Calculated properties

We ran transition-state theory on r2SCAN+rVV10 on the reaction HfCl4 → HfCl4* (between the inhibitors) at a full inhibitor layer of butyltrihydroxysilane (bound by Si(nBu)(OH)3 → SiC4H11O3* + ½ H2; 5.1 per nm²), less one molecule per cell, on bare (0001) face of ruthenium (1.57 nm² cell, gas at 10 Pa) (remark: not checked against measurements; from a constrained structure, not a true saddle; the reference layer relaxed to a lower form; the top may be a constrained point on the way into the layer; with estimated vibrations) and found that its log10 of net reaction events per site per second at 150 °C, disregarding competing reactions is -2.5, its log10 of net reaction events per site per second at 250 °C, disregarding competing reactions is -2.1 and its log10 of net reaction events per site per second at 350 °C, disregarding competing reactions is -1.8.
When the reaction MoF6 → MoF5* + F* at a full inhibitor layer of butylphosphonic acid (bound by BuPO3H2 → PC4H10O3* + ½ H2; 5.9 per nm²) on bare (110) face of molybdenum (1.54 nm² cell, gas at 10 Pa) is calculated with transition-state theory on optB88-vdW//r2SCAN+rVV10 (remark: not checked against measurements; a structure isn't fully relaxed; each molecule is taken to wait as the bound ion; from a constrained structure, not a true saddle; its electronic state is in doubt; the adsorbed precursor is ionized, so this holds only at about one per cell; the final products' energy is unknown; the inhibitors move aside, over an unknown barrier; with estimated vibrations), the log10 of net reaction events per site per second at 250 °C, disregarding competing reactions is -49.6, the log10 of net reaction events per site per second at 400 °C, disregarding competing reactions is -37.1 and the log10 of net reaction events per site per second at 550 °C, disregarding competing reactions is -30.1.
We ran transition-state theory on r2SCAN+rVV10 on the reaction [C4H9S]* + Hf(MeCp)2Me2 → Me* + [C4H9S]Hf(MeCp)2Me (Hf(MeCp)2Me2 = dimethylbis(methylcyclopentadienyl)hafnium) at a full inhibitor layer of butanethiol (bound by BuSH → C4H9S* + ½ H2; 6.1 per nm²), less one molecule per cell, on bare (110) face of tungsten (1.48 nm² cell, gas at 10 Pa) (remark: not checked against measurements; from a constrained structure, not a true saddle; the final products' energy is unknown; the reference layer relaxed to a lower form; with estimated vibrations) and found that its log10 of net reaction events per site per second at 150 °C, disregarding competing reactions is -59.8, its log10 of net reaction events per site per second at 250 °C, disregarding competing reactions is -49.0 and its log10 of net reaction events per site per second at 350 °C, disregarding competing reactions is -41.6.
When the reaction [C4H9S]* + MoO2Cl2 → Cl* + [C4H9S]MoO2Cl at a full inhibitor layer of butanethiol (bound by BuSH + OH* → C4H9S* + H2O; 5.8 per nm²) on hydroxylated hexagonal La2O3(0001) (10.0 OH/nm²) (1.20 nm² cell, gas at 10 Pa) is calculated with transition-state theory on optB88-vdW//r2SCAN+rVV10 (remark: not checked against measurements; from a constrained structure, not a true saddle; in the adsorbed product the ligand only bridges to the surface; other bonds change too; the constraint may raise the top; the slab has a lower form; the surface has many forms, and lower ones may exist; with estimated vibrations), the log10 of net reaction events per site per second at 250 °C, disregarding competing reactions is -13.1, the log10 of net reaction events per site per second at 400 °C, disregarding competing reactions is -10.5 and the log10 of net reaction events per site per second at 550 °C, disregarding competing reactions is -8.8.
When the reaction Y(MeCp)3 → C18H20Y* + H* (by C-H scission, with the H going to the surface's N; Y(MeCp)3 = tris(methylcyclopentadienyl)yttrium) on clean (100)-oriented TiN surface (1.16 nm² cell, gas at 10 Pa) is calculated with transition-state theory on r2SCAN+rVV10 (remark: this method missed its lab check on sticking probabilities; the product can fall back, so it assumes a further step that takes 1 s; with estimated vibrations), the log10 of net reaction events per site per second at 150 °C, disregarding competing reactions is -11.7, the log10 of net reaction events per site per second at 250 °C, disregarding competing reactions is -12.4, the log10 of net reaction events per site per second at 350 °C, disregarding competing reactions is -12.8 and the log10 of net reaction events per site per second at 450 °C, disregarding competing reactions is -13.1.
When the reaction [C6H5N]H* + Hf(NMe2)4 → [C6H5N]Hf(NMe2)3* + HNMe2 (Hf(NMe2)4 = tetrakis(dimethylamido)hafnium) at a full inhibitor layer of aniline (bound by aniline → C6H6N* + ½ H2; 3.4 per nm²) on bare W-terminated (0001) surface of WC (0.88 nm² cell, gas at 10 Pa) is calculated with transition-state theory on optB88-vdW//r2SCAN+rVV10 (remark: not checked against measurements; crowded by its periodic images; the layer has a lower form; with estimated vibrations), the log10 of net reaction events per site per second at 150 °C, disregarding competing reactions is 4.0, the log10 of net reaction events per site per second at 250 °C, disregarding competing reactions is 2.4 and the log10 of net reaction events per site per second at 350 °C, disregarding competing reactions is 0.9.
We ran transition-state theory on optB88-vdW//r2SCAN+rVV10 on the reaction MoOCl4 → MoOCl3* + Cl* (opening one of the surface's Si-Si bonds) on Si(100)-(2×1), with one H on each dimer atom (1.18 nm² cell, gas at 10 Pa) (remark: r2SCAN+rVV10 missed its lab check on sticking probabilities; a higher saddle may lie on the way; a spin crossing wasn't calculated; an electron probably moves on adsorption; an unconfirmed saddle; from a constrained structure, not a true saddle; its electronic state is in doubt; the path was followed in a higher electronic state) and found that its log10 of net reaction events per site per second at 150 °C, disregarding competing reactions is -3.0, its log10 of net reaction events per site per second at 250 °C, disregarding competing reactions is -2.4, its log10 of net reaction events per site per second at 350 °C, disregarding competing reactions is -2.1 and its log10 of net reaction events per site per second at 450 °C, disregarding competing reactions is -3.0.
When the reaction O-H* + HfCl4 → O-HfCl3* + HCl at a full inhibitor layer of octylphosphonic acid (bound by OctPO3H2 + OH* → PC8H18O3* + H2O; 4.1 per nm²), less one molecule per cell, on amorphous SiO2 with 4.1 OH per nm² (1.45 nm² cell, gas at 10 Pa) is calculated with transition-state theory on HSE06-D3(BJ)//r2SCAN+rVV10 (remark: not checked against measurements; from a constrained structure, not a true saddle; one patch of a glass that a learned potential made; the reference layer relaxed to a lower form; the slab has a lower form; the top may be a constrained point on the way into the layer; with estimated vibrations), the log10 of net reaction events per site per second at 150 °C, disregarding competing reactions is 2.6, the log10 of net reaction events per site per second at 250 °C, disregarding competing reactions is 2.0 and the log10 of net reaction events per site per second at 350 °C, disregarding competing reactions is 1.6.
When the reaction O-H* + HfCl4 → O-HfCl3* + HCl at a full inhibitor layer of trimethoxy(propyl)silane (bound by Si(nPr)(OMe)3 + H* → SiC5H13O2* + CH4O; 2.0 per nm²), less one molecule per cell, on amorphous WO3, OH coverage 4.1 nm⁻² (native WOx model) (1.46 nm² cell, gas at 10 Pa) is calculated with transition-state theory on optB88-vdW//r2SCAN+rVV10 (remark: not checked against measurements; an unconfirmed saddle; one patch of a glass that a learned potential made; other bonds change too; with estimated vibrations), the log10 of net reaction events per site per second at 150 °C, disregarding competing reactions is -2.3, the log10 of net reaction events per site per second at 250 °C, disregarding competing reactions is 0.6 and the log10 of net reaction events per site per second at 350 °C, disregarding competing reactions is 1.8.
When the reaction [C8H17S]* + Hf(NMe2)4 → NMe2* + [C8H17S]Hf(NMe2)3 (Hf(NMe2)4 = tetrakis(dimethylamido)hafnium) at a full inhibitor layer of 1-octanethiol (bound by OctSH + OH* → C8H17S* + H2O; 4.2 per nm²), less one molecule per cell, on amorphous HfO2 with 6.7 OH per nm² (1.19 nm² cell, gas at 10 Pa) is calculated with transition-state theory on ωB97M-V//r2SCAN+rVV10 (remark: not checked against measurements; from a constrained structure, not a true saddle; one patch of a glass that a learned potential made; the products lie above the transition state; the separated products may be too high; with estimated vibrations), the log10 of net reaction events per site per second at 150 °C, disregarding competing reactions is -4.8, the log10 of net reaction events per site per second at 250 °C, disregarding competing reactions is -4.6 and the log10 of net reaction events per site per second at 350 °C, disregarding competing reactions is -5.1.
We ran transition-state theory on ωB97M-V//r2SCAN+rVV10 on the reaction Mo(cht)(CO)2* + H2 → MoH(CO)2(cht·H)* on β-Si3N4(0001) with 6.0 OH and 6.0 NH per nm², carrying the product of Mo(cht)(CO)3 → Mo(cht)(CO)2* + CO (1.50 nm² cell, gas at 10 Pa) (remark: not checked against measurements; an approximate top, which may be no true saddle; the precursor's own reaction is doubtful; the product can fall back, so it assumes a further step that takes 1 s; the slab has a lower form; with estimated vibrations) and found that its log10 of net reaction events per site per second at 150 °C, disregarding competing reactions is -21.8, its log10 of net reaction events per site per second at 250 °C, disregarding competing reactions is -19.8, its log10 of net reaction events per site per second at 350 °C, disregarding competing reactions is -18.4 and its log10 of net reaction events per site per second at 450 °C, disregarding competing reactions is -17.5.
We ran transition-state theory on optB88-vdW//r2SCAN+rVV10 on the reaction [C4H9S]* + Hf(NMe2)4 → NMe2* + [C4H9S]Hf(NMe2)3 (Hf(NMe2)4 = tetrakis(dimethylamido)hafnium) at a full inhibitor layer of butanethiol (bound by BuSH → C4H9S* + ½ H2; 5.9 per nm²), less one molecule per cell, on bare (100) face of copper (1.01 nm² cell, gas at 10 Pa) (remark: not checked against measurements; a surface atom is drawn up, over an unknown barrier; an inhibitor lifts off the surface, over an unknown barrier; from a constrained structure, not a true saddle; the final products' energy is unknown; the reference layer relaxed to a lower form; with estimated vibrations) and found that its log10 of net reaction events per site per second at 150 °C, disregarding competing reactions is -23.1, its log10 of net reaction events per site per second at 250 °C, disregarding competing reactions is -19.7 and its log10 of net reaction events per site per second at 350 °C, disregarding competing reactions is -17.4.